First-principles data

At the PBE level, NbSiC2 [P6_3mc, No. 186] (P3m1 ordered phase, 50% dissimilar pairs) shows a computed E_g of 0.00 eV. According to SevenNet-0 (machine-learned potential), MgCoO3 [R-3] has an elastic stiffness coefficient c44 of 40.77 GPa, a ν_VRH of 0.330, an aggregate compressional wave velocity V_P of 6.346 km s⁻¹, a transverse sound velocity v_t of the polycrystalline aggregate of 3.196 km s⁻¹ and a Debye temperature from elastic constants of 500.6 K. At the PBE level, IrTi3 [Pm-3n, No. 223] (in the unit cell of Ti3Hg) shows an electronic DOS in a window of about ±0.2 eV centered on the Fermi energy of 1.576 states/eV per atom. At the r2SCAN level, ZrHfN2 [P-6m2, No. 187] (ε_[0001] = +3.6%, uniaxial) (remark: doubtful) shows an average Fermi velocity of 5.579 10⁵ m/s. According to AM05, B1 YSb has an electronic DOS in a window of about ±0.2 eV centered on the Fermi energy of 0.147 states/eV per atom, an arithmetic mean of the Voigt and Reuss shear moduli of 38.68 GPa, a Young's modulus (Voigt–Reuss–Hill average) of 97.44 GPa, an elastic stiffness coefficient c11 of 167.2 GPa, an elastic stiffness coefficient c12 of 17.72 GPa and an elastic stiffness coefficient c44 of 24.07 GPa. According to PBE0, Ge3Sn [P-3m1, No. 164] (remark: doubtful: the step to a band edge, which was taken from another method's bands, may not hold here) has a computed E_g of 0.49 eV. At the r2SCAN level, In3Au2Pd [Cmmm, No. 65] (biaxially strained by -3% in the (100) plane) (remark: doubtful) shows a strain energy per atom of 14.41 meV atom⁻¹. At the WC level, KBaTi2O6 [P4/mmm] (+0.8% biaxial strain in the (001) plane) shows an electronic DOS in a window of about ±0.2 eV centered on the Fermi energy of 0.482 states/eV per atom. At the PET-MAD-S 1.6 (machine-learned potential) level, Pb3Ca2Si3 [P-4m2, No. 115] shows a formation energy from the elements of 0.01 eV atom⁻¹. At the r2SCAN level, ZnAl [R-3m] shows a lowest ω_opt(Γ) (< 0 if imaginary) of 136.5 cm⁻¹. According to r2SCAN, Sn4Ni7 [P-6m2, No. 187] (remark: doubtful: it includes the strain energy of another functional's geometry) has a formation energy from the elements of -0.11 eV atom⁻¹. At the PBEsol+U level, Cr2O3 [R-3c, No. 167] (biaxially strained by -0.5% in the (0001) plane) shows a maximum local spin moment of 2.923 Bohr magnetons. Experiment gives unstrained Cr2O3 (corundum, R-3c) an ordered moment of 2.76 μB (for Cr, extrapolated to 0 K). According to PBE, AlBN2 [P3m1, No. 156] (biaxially strained by -3% in the (0001) plane) has a strain energy per atom of 27.80 meV atom⁻¹ and an average in-plane stress (tensile positive) of -18.28 GPa. According to PBE+D3(BJ), Hg2Sb2Te5 [P-3m1, No. 164] (biaxially strained by +1% in the (0001) plane) (remark: doubtful) has an electronic DOS in a window of about ±0.2 eV centered on the Fermi energy of 0.241 states/eV per atom and a strain energy per atom of 0.909 meV atom⁻¹. According to MACE-MPA-0+D3(BJ) (machine-learned potential), trigonal Se [P3221] (+0.5% biaxial strain in the (0001) plane) (remark: doubtful: it relaxed to a cell whose proportions differ from the given one's by over 8%) has a strain energy per atom of 0.111 meV atom⁻¹ and an average in-plane stress (tensile positive) of 0.119 GPa. At the PBE+D3(BJ) level, SbVSe4 [P-6m2, No. 187] shows an atomic volume of 22.2 A^3/atom.